First-principles data

LAK on r2SCAN geometries predicts that an O atom (bonded to 2 In and 1 Zn; to 2 In, 1 Ga and 1 Zn without the defect; 1.75 Å from the defect) at an O vacancy (charge 0; the missing O was bonded to 3 In and 1 Zn; nearest metals In at 1.7 Å, In at 1.9 Å, Zn at 2.2 Å, In at 2.7 Å and In at 3.5 Å) in amorphous mixed oxide of indium, gallium and zinc in the atomic proportions 5:1:3 (remark: such values missed their lab check; a learned potential made the glass) has a quadrupole coupling C_Q of ¹⁷O of 2.83 MHz. HSE06 on r2SCAN geometries predicts that an O atom (bonded to 2 In, 1 Ga and 1 Zn; 2.75 Å from the defect) at an O vacancy holding two H (charge 0; as two H on metals; the missing O was bonded to 2 Ga and 1 Zn; nearest metals Ga at 1.9 Å, Zn at 2.1 Å, Ga at 2.5 Å, Ga at 3.1 Å and Zn at 3.4 Å) in non-crystalline InGaZnO4 (remark: such values missed their lab check; a learned potential made the glass) has a quadrupole coupling C_Q of ¹⁷O of -2.66 MHz. r2SCAN gives an O atom (bonded to 2 In and 1 Ga; 2.98 Å from the defect) at an O vacancy (charge +2; the missing O was bonded to 1 In, 1 Ga and 1 Zn; nearest metals Zn at 2.4 Å, In at 2.5 Å, Ga at 2.8 Å, Zn at 3.1 Å and Zn at 3.3 Å) in amorphous mixed oxide of indium, gallium and zinc in the atomic proportions 1:3:2 (remark: such values missed their lab check; a learned potential made the glass; the sign means little, as η is near 1) a quadrupole coupling C_Q of ¹⁷O of -5.75 MHz and a field-gradient asymmetry η of 0.95. r2SCAN gives an O atom (bonded to 2 In and 1 Ga at 1.83 to 2.10 Å) in amorphous mixed oxide of indium, gallium and zinc in the atomic proportions 2:1:1 (defect-free, quenched sample 7) (remark: such values missed their lab check; a learned potential made the glass) a quadrupole coupling C_Q of ¹⁷O of 4.64 MHz and a field-gradient asymmetry η of 0.45. HSE06 on r2SCAN geometries predicts that an O atom (bonded to 3 Ga; 2.80 Å from the defect) at interstitial H (charge -1; as a hydroxyl; nearest metals Ga at 2.4 Å, Ga at 2.4 Å, Zn at 2.9 Å, Ga at 2.9 Å and Ga at 3.3 Å) in amorphous ternary oxide containing gallium and zinc in a mole ratio of 5 to 1 (remark: such values missed their lab check; a learned potential made the glass; metals trap two of the electrons, and in HSE06 such forms are almost never as stable as charge +1) has a quadrupole coupling C_Q of ¹⁷O of 4.97 MHz. HSE06 on r2SCAN geometries gives an O atom (bonded to 2 In, 1 Ga and 1 Zn; 3.98 Å from the defect) at interstitial H (charge -1; as a hydroxyl; nearest metals Ga at 2.3 Å, Ga at 2.4 Å, Ga at 2.5 Å, In at 2.5 Å and In at 2.8 Å) in amorphous mixed oxide of indium, gallium and zinc in the atomic proportions 2:3:1 (remark: such values missed their lab check; a learned potential made the glass; it may ionize in a larger cell; metals trap two of the electrons, and in HSE06 such forms are almost never as stable as charge +1) a quadrupole coupling C_Q of ¹⁷O of -3.50 MHz. HSE06 on r2SCAN geometries gives an O atom (bonded to 3 In and 1 Ga; to 2 In and 1 Ga without the defect; 2.34 Å from the defect) at an O vacancy holding two H (charge +2; as one H on metal and a hydroxyl; the missing O was bonded to 1 In and 3 Zn; nearest metals Zn at 1.7 Å, Zn at 2.2 Å, Zn at 2.2 Å, In at 2.5 Å and Zn at 3.0 Å) in amorphous mixed oxide of indium, gallium and zinc in the atomic proportions 2:1:3 (remark: such values missed their lab check; a learned potential made the glass) a quadrupole coupling C_Q of ¹⁷O of 2.84 MHz. r2SCAN gives an O atom (bonded to 1 In and 3 Zn; 3.60 Å from the defect) at interstitial H (charge +1; as a hydroxyl; nearest metals Zn at 2.4 Å, In at 2.8 Å, Zn at 2.8 Å, Zn at 2.8 Å and In at 2.9 Å) in amorphous In-Zn oxide (In:Zn = 1:5) (remark: such values missed their lab check; a learned potential made the glass; includes a lasting rearrangement of the glass) a quadrupole coupling C_Q of ¹⁷O of -2.10 MHz and a field-gradient asymmetry η of 0.47. LAK on r2SCAN geometries predicts that an O atom (bonded to 4 In; 2.75 Å from the defect) at interstitial H (charge -1; as a hydroxyl; nearest metals Ga at 2.5 Å, In at 2.6 Å, In at 2.8 Å, In at 2.9 Å and In at 3.0 Å) in amorphous ternary oxide containing indium and gallium in a mole ratio of 1 to 1 (remark: such values missed their lab check; a learned potential made the glass; metals trap two of the electrons, and in HSE06 such forms are almost never as stable as charge +1; includes a lasting rearrangement of the glass) has a quadrupole coupling C_Q of ¹⁷O of -1.60 MHz. r2SCAN gives an O atom (bonded to 2 In, 1 Ga and 1 Zn; 3.89 Å from the defect) at an O vacancy (charge 0; the missing O was bonded to 2 In and 2 Zn; nearest metals In at 2.0 Å, In at 2.2 Å, Zn at 2.6 Å, Zn at 3.1 Å and In at 3.7 Å) in amorphous mixed oxide of indium, gallium and zinc in the atomic proportions 2:1:2 (remark: such values missed their lab check; a learned potential made the glass; it may ionize in a larger cell) a quadrupole coupling C_Q of ¹⁷O of 1.18 MHz and a field-gradient asymmetry η of 0.83. r2SCAN gives an O atom (bonded to 3 In and 1 Zn; 2.80 Å from the defect) at an O vacancy holding one H (charge +1; as H on metal; the missing O was bonded to 1 In, 1 Ga and 1 Zn; nearest metals Ga at 1.9 Å, Zn at 2.3 Å, In at 2.6 Å, Zn at 3.0 Å and In at 3.5 Å) in amorphous mixed oxide of indium, gallium and zinc in the atomic proportions 4:2:3 (remark: such values missed their lab check; a learned potential made the glass) a quadrupole coupling C_Q of ¹⁷O of -2.30 MHz and a field-gradient asymmetry η of 0.79. LAK on r2SCAN geometries gives an O atom (bonded to 2 In and 1 Ga; 3.99 Å from the defect) at interstitial H (charge +1; as a hydroxyl; nearest metals Zn at 2.3 Å, Ga at 2.4 Å, Zn at 2.7 Å, In at 2.8 Å and Ga at 2.9 Å) in amorphous In-Ga-Zn oxide (In:Ga:Zn = 3:1:2) (remark: such values missed their lab check; a learned potential made the glass) a quadrupole coupling C_Q of ¹⁷O of 5.12 MHz.